DFT (r2SCAN) gives hematite (Fe2O3) (remark: doubtful: the run may have ended in a false, metastable or unconverged electronic or spin state) a lattice constant a of 5.041 Å, a lattice constant c of 13.73 Å, a density of 5.266 g/cm³ and a mean distance to the nearest neighbour of 1.920 Å. When it is measured, a = 5.03, c = 13.75 Å (hematite, XRD database card) and the density is 5.12 g/cm³ (given as specific gravity).

DFT (PBEsol) gives La2HgPbSi2 (Imm2) (+1.5% uniaxial strain along [100]) a lattice constant a of 4.443 Å, a lattice constant b of 4.531 Å, a lattice constant c of 15.13 Å, a density of 8.089 g/cm³, a mean distance to the nearest neighbour of 2.789 Å and a shortest distance from Si to its first shell of neighbours of 2.477 Å.